## Rb2NaAgTiSe4 in #21
r2SCAN+D3(BJ)-ATM results
wavenumber of the lowest-lying optical phonon at the Brillouin zone centre (negative if imaginary): 14.04 cm-1
mean electronic dielectric constant ε∞: 4.254
long-wavelength index of refraction (isotropic average): 2.063

## GaAl2Sb3 in #71
PBEsol results
wavenumber of the lowest-lying optical phonon at the Brillouin zone centre (negative if imaginary): 41.57 cm-1

## Ba2AuN in #166
r²SCAN results
wavenumber of the lowest-lying optical phonon at the Brillouin zone centre (negative if imaginary): 52.97 cm-1
orientation-averaged phonon thermal conductivity at 300 K: 0.965 W m⁻¹ K⁻¹
κ_lat ⊥ c at 300 K: 0.945 W m⁻¹ K⁻¹
κL along the c axis at 300 K: 1.005 W m⁻¹ K⁻¹
average lattice thermal conductivity of the isotopically pure crystal at 300 K: 0.965 W m⁻¹ K⁻¹

## Sc2AsTe in P63/mmc
optB88-vdW results
wavenumber of the lowest-lying optical phonon at the Brillouin zone centre (negative if imaginary): 81.55 cm-1

## In4PAsSb2 in #25, (001) biaxial strain, ε = +0.5%
PBEsol results
wavenumber of the lowest-lying optical phonon at the Brillouin zone centre (negative if imaginary): 33.72 cm-1

## Ga3AlN3Sb in Amm2
r²SCAN results
wavenumber of the lowest-lying optical phonon at the Brillouin zone centre (negative if imaginary): 58.10 cm-1

## Sr2STe in #123, fixed Ba2STe cell
SG4 results
wavenumber of the lowest-lying optical phonon at the Brillouin zone centre (negative if imaginary): -54.37 cm-1

## GaAl2SbAs2 in #44
LDA results
wavenumber of the lowest-lying optical phonon at the Brillouin zone centre (negative if imaginary): 68.60 cm-1

## BaCaOS in #186
PBEsol+U results
wavenumber of the lowest-lying optical phonon at the Brillouin zone centre (negative if imaginary): 49.35 cm-1
mean electronic dielectric constant ε∞: 4.055
long-wavelength index of refraction (isotropic average): 2.014
birefringence (ne − no): -0.011

## PtAu3 in C2/m, +2.4% biaxial strain in the (001) plane, other dimensions held
PBEsol results
wavenumber of the lowest-lying optical phonon at the Brillouin zone centre (negative if imaginary): 52.89 cm-1

## ZrTiSnS6 in #156
r2SCAN+D3(BJ) results
remark: doubtful: two programs disagree under rVV10
wavenumber of the lowest-lying optical phonon at the Brillouin zone centre (negative if imaginary): 24.11 cm-1

## chalcopyrite CuInS2 in #122, (001) biaxial strain, ε = +3%
r²SCAN results
wavenumber of the lowest-lying optical phonon at the Brillouin zone centre (negative if imaginary): 71.13 cm-1
orientation-averaged phonon thermal conductivity at 300 K: 6.928 W m⁻¹ K⁻¹
κ_lat ⊥ c at 300 K: 6.949 W m⁻¹ K⁻¹
κL along the c axis at 300 K: 6.886 W m⁻¹ K⁻¹
average lattice thermal conductivity of the isotopically pure crystal at 300 K: 6.949 W m⁻¹ K⁻¹
observed: unstrained CuInS2 (chalcopyrite, I-42d): thermal conductivity 0.037 W/(cm K)

## In2GaAlSb4 in Cm
PBEsol results
wavenumber of the lowest-lying optical phonon at the Brillouin zone centre (negative if imaginary): 34.75 cm-1

## Mn2InGe in #123
r²SCAN results
remark: doubtful: it relaxed to a cell whose proportions differ from the given one's by over 8%
wavenumber of the lowest-lying optical phonon at the Brillouin zone centre (negative if imaginary): 76.14 cm-1

## WHfTiO6 in #149
r²SCAN results
wavenumber of the lowest-lying optical phonon at the Brillouin zone centre (negative if imaginary): 79.72 cm-1

## L10 AuCu in #123, -2.4% [001] uniaxial strain
N12 results
wavenumber of the lowest-lying optical phonon at the Brillouin zone centre (negative if imaginary): 163.4 cm-1

## BiPSe2I2 in #6
LDA results
wavenumber of the lowest-lying optical phonon at the Brillouin zone centre (negative if imaginary): -32.25 cm-1

## Ti2ZrS4Se2 in #156, +1% (0001) biaxial strain, out-of-plane dimension fixed
r2SCAN+D3(BJ) results
wavenumber of the lowest-lying optical phonon at the Brillouin zone centre (negative if imaginary): 24.82 cm-1

## LaBiO2Se in #11
r²SCAN results
wavenumber of the lowest-lying optical phonon at the Brillouin zone centre (negative if imaginary): 60.44 cm-1
mean electronic dielectric constant ε∞: 6.500
long-wavelength index of refraction (isotropic average): 2.550

## SbTe in I4/mmm
PET-OMat-S (machine-learned potential) results
wavenumber of the lowest-lying optical phonon at the Brillouin zone centre (negative if imaginary): 35.33 cm-1

## SrLaO4 in #8
PBEsol results
wavenumber of the lowest-lying optical phonon at the Brillouin zone centre (negative if imaginary): 99.89 cm-1

## MgCd2ZnTe4 in #111
PET-OMAD-S (machine-learned potential) results
wavenumber of the lowest-lying optical phonon at the Brillouin zone centre (negative if imaginary): 35.47 cm-1
orientation-averaged phonon thermal conductivity at 300 K: 4.907 W m⁻¹ K⁻¹
κ_lat ⊥ c at 300 K: 4.980 W m⁻¹ K⁻¹
κL along the c axis at 300 K: 4.760 W m⁻¹ K⁻¹
average lattice thermal conductivity of the isotopically pure crystal at 300 K: 4.997 W m⁻¹ K⁻¹

## GaAl2B2Sb5 in R3m, -0.5% uniaxial strain along [0001]
r²SCAN results
wavenumber of the lowest-lying optical phonon at the Brillouin zone centre (negative if imaginary): 39.73 cm-1

## calcite CaCO3 in R-3c
PBEsol results
wavenumber of the lowest-lying optical phonon at the Brillouin zone centre (negative if imaginary): 99.71 cm-1
orientation-averaged phonon thermal conductivity at 300 K: 2.870 W m⁻¹ K⁻¹
κ_lat ⊥ c at 300 K: 2.875 W m⁻¹ K⁻¹
κL along the c axis at 300 K: 2.860 W m⁻¹ K⁻¹
average lattice thermal conductivity of the isotopically pure crystal at 300 K: 2.879 W m⁻¹ K⁻¹
observed: thermal conductivity 3.4 W/(m K) (calcite), thermal conductivity 0.046 W/(cm K) (single crystal, in the basal plane, at 273 or 293 K), thermal conductivity 5.4 W/(m K) (calcite, along c, 300 K)

## Ga3AlP2Sb2 in #156
SevenNet-0 (machine-learned potential) results
wavenumber of the lowest-lying optical phonon at the Brillouin zone centre (negative if imaginary): 28.12 cm-1

## Hg3Se2Te in #21
Stillinger-Weber (force field) results
wavenumber of the lowest-lying optical phonon at the Brillouin zone centre (negative if imaginary): 48.50 cm-1

## AgCuIn2S2Te2 in #5
r²SCAN results
wavenumber of the lowest-lying optical phonon at the Brillouin zone centre (negative if imaginary): 36.66 cm-1

## MoNb2W3 in #123
PBEsol results
wavenumber of the lowest-lying optical phonon at the Brillouin zone centre (negative if imaginary): 90.08 cm-1

## VTi3Si2Ge2 in Pm
PBEsol results
wavenumber of the lowest-lying optical phonon at the Brillouin zone centre (negative if imaginary): 122.5 cm-1
λep: 0.289
mean free path of electrons at 300 K: 5.098 nm

## MgRuGa in #47, (100) biaxial strain, ε = +2.4%
r²SCAN results
wavenumber of the lowest-lying optical phonon at the Brillouin zone centre (negative if imaginary): 140.7 cm-1

## WAlN2 in #156
PET-MAD-S 1.6 (machine-learned potential) results
wavenumber of the lowest-lying optical phonon at the Brillouin zone centre (negative if imaginary): 195.4 cm-1

## ZnSiO3 in #12
r²SCAN results
wavenumber of the lowest-lying optical phonon at the Brillouin zone centre (negative if imaginary): 110.1 cm-1
orientation-averaged phonon thermal conductivity at 300 K: 10.21 W m⁻¹ K⁻¹
average lattice thermal conductivity of the isotopically pure crystal at 300 K: 10.36 W m⁻¹ K⁻¹